{"formula": "otherwise hydrogen-terminated Ge(110) surface", "case": "reaction AsH2* + H* → AsH* + H2(g) (elimination from an adsorbed fragment; the group's H leaves with the other site's H) at two bonded surface atoms (Ge-AsH2 and Ge-H), lateral cell area of 1.36 nm²", "xc": "RPBE//r2SCAN+rVV10", "remark": "not checked against measurements", "activation barrier [eV]": 1.50, "overall barrier (largest rise from any state to a later one, desorption included) [eV]": 1.50}
{"formula": "H_i near the interfaces of the HfO₂/SiO₂/Si(001) stack", "case": "0.5 Å into the a-SiO₂ layer from interface 4 with the lower (001) face of Si, bonds to 1 O when charged +1, to 1 Si when charged -1", "xc": "DFT (r2SCAN)", "remark": "one site in one model; its rebonding leaves an atom further out short of a bond; its depth differs with its charge; the same calculation in HSE06 missed its lab check", "effective correlation energy U (charge 0) [eV]": -1.11}
{"formula": "interstitial O₂ molecule in 2:1:2 amorphous In-Ga-Zn oxide (ratio In:Ga:Zn)", "case": "averaged over sites adjacent to voids, EF at the CBM, relative to O₂ gas", "xc": "HSE06 (relaxed in HSE06)", "remark": "a learned potential made the glass; not checked against measurements, and a related check on crystals missed; without dispersion", "formation energy (charge -2) [eV]": 0.16}
{"formula": "Cl interstitial in amorphous InGaZnO₄ (cooling rate 3 K/ps)", "case": "at a site where it relaxes in charge state -1 to a chloride ion with Cl–Zn bond lengths of 2.47, 2.59 and 2.83 Å, Fermi level at the CBM, relative to ½Cl₂", "xc": "DD-PBE0", "remark": "a learned potential made the glass; not checked against measurements; one site in one model; includes a lasting rearrangement of the glass", "formation energy (charge -1) [eV]": -1.15}
{"formula": "bixbyite In₂O₃", "sg": "Ia3̄", "case": "Na substitutional on In (NaIn), In site, CN = 6 (O), d_avg = 2.19 Å, M = 1 μB (q = +1), 0 μB (q = 0)", "xc": "DD-r2SCAN + one-dimensional multiphonon theory with HSE06 coupling", "remark": "the same atoms are lower as another defect; the carrier changes its orbital on the way; the host also self-traps holes; from an extrapolated curve; near or past the s-wave limit, so it only shows fast capture; such values missed their lab check badly, and real capture can be far faster", "direct multiphonon capture cross-section at 300 K (hole capture at charge 0) [cm²]": 1.3e-14}
{"formula": "one Cr atom on free-standing graphene with a single C vacancy under 2% biaxial tensile strain", "xc": "rev-vdW-DF2 on r2SCAN+rVV10 geometries", "remark": "the same calculation in r2SCAN+rVV10 missed its lab check", "energy relative to an adatom on the pristine sheet (at its deepest site) [eV]": -6.41, "energy relative to an adatom on the pristine sheet (at the transition state for passing through) [eV]": -3.73}
{"formula": "Nb", "sg": "Im3̄m", "case": "pure shear stress on the (110) plane in the [11̄0] direction", "xc": "RPBE", "remark": "past the first instability in r2SCAN", "true shear stress (at 7% shear strain) [GPa]": 3.14, "true shear stress (at 10.5% shear strain) [GPa]": 4.87, "true shear stress (at 14% shear strain) [GPa]": 6.72, "true shear stress (at 17.5% shear strain) [GPa]": 8.13, "true shear stress (at 21% shear strain) [GPa]": 8.71, "true shear stress (at 22.8% shear strain) [GPa]": 8.57}
{"formula": "aqueous cleavage of the Ge-Ge bond of Ge(OH)2-Ge on an edge of a ten-atom cage cut from germanium and capped with H, as on a (100) face (a cluster model of germanium) by OH⁻", "case": "microsolvated by 3 extra waters, 1 mol/L etchant, associative route", "xc": "ωB97M-V/SMD//B3LYP-D4", "remark": "this method missed its lab check", "Gibbs energy of the reactant complex relative to the separated reactants (25 °C) [kJ/mol]": 5.9, "Gibbs energy of the first transition state relative to the separated reactants (Ge-O forms, 25 °C) [kJ/mol]": 37.8, "Gibbs energy of the first intermediate relative to the separated reactants (adduct, 25 °C) [kJ/mol]": 29.3, "Gibbs energy of the second transition state relative to the separated reactants (Ge-Ge breaks, 25 °C) [kJ/mol]": 54.9, "Gibbs energy of the second intermediate relative to the separated reactants (with the bond broken and a new group on the center, 25 °C) [kJ/mol]": 30.3, "Gibbs energy of the third transition state relative to the separated reactants (H transfer, 25 °C) [kJ/mol]": 76.0}
{"formula": "bare α-quartz SiO₂(0001), closed by siloxane bridges", "case": "band of the symmetric N-C stretch of CH3 bonded to N (mixed with the rock of CH3 bonded to N; Si-N stretch of N bonded to two C and Si; one mode per cell) at the reacting site after the step SiMe3(NMe2) → SiMe3* + NMe2*, A_cell = 1.4 nm²", "xc": "DFT (PBEsol)", "remark": "such values missed their lab check in r2SCAN+rVV10; the product may have lower forms", "harmonic wavenumber [cm-1]": 1000}
{"formula": "bare Ta(110)", "case": "surface Ta atom (bonded to 10 Ta, and to O of the adsorbate; 0.1 Å above the adsorbate-free surface's top heavy atom; Ta-Ta 2.76 to 3.51 Å, Ta-adsorbate O 2.44 Å) beside intact adsorbed hexafluoroacetylacetone (enol), coverage 0.81 per nm²", "xc": "r2SCAN ΔSCF on r2SCAN+rVV10 geometries", "remark": "its lab check passed, but had no case like this", "core-level Ta 4f7/2 binding energy (from the Fermi level, calibrated to one measured line) [eV]": 22.06, "core-level Ta 4f7/2 binding-energy shift (relative to the substrate's own line) [eV]": 0.50, "initial-state part of the Ta 4f7/2 shift (relative to the substrate's own line) [eV]": 0.62, "final-state (screening) part of the Ta 4f7/2 shift (relative to the substrate's own line) [eV]": -0.12}
{"formula": "A-La₂O₃", "case": "Cr substitutional on La (CrLa), charge 0, spin 3/2, about Cs symmetry, nucleus: La with 7 O at 2.37 to 2.78 Å, 3.9 Å from the atom with the most spin, mean of 2 alike", "xc": "r2SCAN on HSE06 geometries", "remark": "hardly checked against measurements for such a metal; the isotropic part lacks core polarization", "isotropic ¹³⁹La hyperfine coupling a [MHz]": -1.60, "axial ¹³⁹La hyperfine coupling b (A∥ = a + 2b) [MHz]": -0.26}
{"formula": "wz-ZnO with a cation-site Cd concentration of 25%", "case": "(0001) monodomain film, in-plane biaxial strain -3%, a single quasi-random Zn₃₆Cd₁₂O₄₈ configuration", "xc": "r2SCAN+rVV10", "clamped-ion piezoelectric constant e33 [C/m²]": -0.72, "internal-strain part of the piezoelectric constant e33 [C/m²]": 1.80, "clamped-ion elastic constant C33 [GPa]": 331}
{"formula": "Ga₂O₃ in the amorphous state", "case": "reaction Ga-O + H2 → Ga-H + H-O of one molecule with one Ga-O bond, for one representative 1.87 Å Ga–O bond, attacked Ga coordinated by 4 O, leaving O by 3 Ga, at 111° and 121° to the breaking bond", "xc": "rev-vdW-DF2 on r2SCAN+rVV10 geometries", "remark": "barely checked against measurements; a learned potential made the glass; other bonds change too; probably about 0.2 eV too low, to judge by coupled cluster on molecules; the search is unsure in glasses with a metal; reducing the cations instead may be far more favourable", "transition-state energy (relative to the free gas and the empty glass) [eV]": 2.20, "activation barrier (from the molecule's lowest state beside the bond) [eV]": 1.18}
{"formula": "Al₂O₃ on the As-terminated (001) face of In₀.₅Ga₀.₅As", "case": "As atom (bonded to 1 Ga at 2.45 Å, 1 Al at 2.66 Å and 1 In at 2.67 Å; 1.6 Å from the defect's centre; 0.7 Å into the In0.5Ga0.5As from the interface) at an As dangling bond (backed by one Al, one Ga and one In) with added F (charge -1; spin moment 1 μB; 0.3 Å into the In0.5Ga0.5As from the interface) in a stack", "xc": "hybrid DFT (HSE06)", "remark": "one small model of the interface; the alloy is an ordered stand-in; the passivant doesn't stay bonded at the defect; the defect has rebonded away from its first site", "intrinsic-atomic-orbital (IAO) charge of As (ground state) [e]": -0.32}
{"formula": "short-circuited Mo(110)/Pca2_1-Hf₀.₅Zr₀.₅O₂(001)/Mo(110) heterostructure", "case": "8 cation planes thick, ordered alloy, bcc Mo strained to fit the film, single domain, polarization counted from cubic fluorite, with In in place of all the outermost cations and 1/2 O removed for each outermost cation at its top interface, polarized toward the top interface", "xc": "LDA on r2SCAN+rVV10 geometries", "remark": "the same calculation in HSE06 missed its lab check; an interface reacted", "electron barrier (interface that the polarization points away from) [eV]": 1.40, "electron barrier (interface that the polarization points toward) [eV]": 1.97, "hole barrier (interface that the polarization points away from) [eV]": 2.60, "hole barrier (interface that the polarization points toward) [eV]": 2.03}
{"formula": "amorphous In-Ga-Zn-O (In:Ga:Zn = 3:2:1)", "case": "O atom (bonded to 2 In and 1 Ga; 3.88 Å from the defect) at interstitial H (charge -1; as H on metal; nearest metals Ga at 1.7 Å, Zn at 1.7 Å, Ga at 2.4 Å, In at 2.9 Å and In at 2.9 Å)", "xc": "DFT (r2SCAN)", "remark": "not checked against measurements; a learned potential made the glass; usually not the lowest form at this charge; without the cell's charged background, about 0.2 eV higher per unit of positive charge; with the core hole its sign may differ", "initial-state O 1s binding-energy shift (relative to its element's mean in the defect-free film) [eV]": -0.53, "initial-state O 1s binding-energy shift (relative to the same atom without the defect) [eV]": -0.20}
{"formula": "4H-SiC", "case": "F–Mg defect pair (Fᵢ–Mg_{Si}), polytype 4H, defect charge -1, Si position with 4-fold C coordination at 1.88-1.89 Å", "xc": "DFT (r2SCAN)", "remark": "such values missed their lab check", "initial-state C 1s binding-energy shift from the perfect crystal (one atom 3.2 Å from the defect's centre) [eV]": -0.11, "initial-state Si 2p binding-energy shift from the perfect crystal (mean over 2 atoms 3.2 Å from the defect's centre, the lower in value of 2 sorts there) [eV]": -0.68, "initial-state Si 2p binding-energy shift from the perfect crystal (mean over 2 atoms 3.2 Å from the defect's centre, the higher in value of 2 sorts there) [eV]": -0.31, "initial-state Si 2p binding-energy shift from the perfect crystal (one atom 3.3 Å from the defect's centre) [eV]": -0.57, "initial-state C 1s binding-energy shift from the perfect crystal (mean over 2 atoms 3.4 Å from the defect's centre) [eV]": -0.18}
{"formula": "β-Si₃N₄(101̄0) (4.5 NH₂/nm², 4.5 NH/nm²) after uptake of 4.5 HCl/nm²", "case": "A = 1.32 nm² per surface cell", "xc": "RPBE//r2SCAN+rVV10", "shift of the vacuum level from the unmodified surface (against the potential deep in the slab) [eV]": 1.09}
{"formula": "amorphous In-Ga-Zn-O (In:Ga:Zn = 3:1:2)", "case": "Zn atom (bonded to 5 O; 3.92 Å from the defect) at an O vacancy (charge +2; the missing O was bonded to 2 In and 1 Zn; nearest metals Zn at 2.2 Å, In at 2.6 Å, In at 2.6 Å, Zn at 2.9 Å and In at 3.1 Å)", "xc": "HSE06 on r2SCAN geometries", "remark": "such values missed their lab check; a learned potential made the glass", "quadrupole coupling C_Q of ⁶⁷Zn [MHz]": 16.2}
{"formula": "Ti_W defect in a free-standing 2H-WTe₂ monolayer", "xc": "dielectric-dependent range-separated hybrid r2SCAN", "remark": "such values missed their lab check", "transition level above valence band (-1/-2) [eV]": 1.51, "transition level below conduction band (-1/-2) [eV]": 0.39, "transition level relative to the vacuum level (-1/-2) [eV]": -3.69}
{"formula": "bare Ni(111)", "case": "ordered monolayer of the sulfonic acid C8H18O3S (R-SO3H → RSO3* + ½ H2, R = octyl), 3.85 molecules per nm², 1 per cell", "xc": "rev-vdW-DF2", "remark": "this kind of calculation missed its lab check", "monolayer thickness (from the uncoated surface's top atom to the molecules', not counting H) [Å]": 9.6}
{"formula": "a-Ga-Zn-O (cation ratio Ga:Zn = 1:1)", "case": "O atom (bonded to 3 Ga at 1.86 to 1.89 Å), no defects, quench #8", "xc": "LAK on r2SCAN geometries", "remark": "such values missed their lab check; a learned potential made the glass", "quadrupole coupling C_Q of ¹⁷O [MHz]": 5.03}
{"formula": "SiO₂ on strain-relaxed Si₀.₂₅Ge₀.₇₅(001)", "case": "Ge atom (bonded to 2 Si at 2.45 to 2.46 Å and 1 Ge at 2.54 Å; 0.0 Å from the defect's centre; 0.7 Å into the Si0.25Ge0.75 from the interface) at a Ge dangling bond (backed by two Si and one Ge) (charge -1; 0.7 Å into the Si0.25Ge0.75 from the interface) in a stack", "xc": "r2SCAN ΔSCF on HSE06 geometries", "remark": "atoms' shifts narrowly missed their lab check; one small model of the interface; the alloy is an ordered stand-in", "core-level Ge 2p binding-energy shift (relative to the mean line inside the Si0.25Ge0.75 without the defect) [eV]": -1.15}
{"formula": "F-covered AlN(0001) (3 F per 4 topmost Al)", "case": "surface Al atom (bonded to 3 N and F; 1.8 Å below the adsorbate-free surface's top heavy atom; one of 2 alike) beside intact adsorbed PH3, adsorbed at an areal density of 1.00/nm²", "xc": "r2SCAN ΔSCF on r2SCAN+rVV10 geometries", "remark": "its lab check passed, but had no case like this; the slab has an unscreened polarization field; the slab's own field lowers the top's lines by roughly 0.55 eV against the substrate's; a bond of the surface opens", "core-level Al 2p3/2 binding-energy shift (relative to the substrate's own line) [eV]": 0.91, "initial-state part of the Al 2p3/2 shift (relative to the substrate's own line) [eV]": 0.63}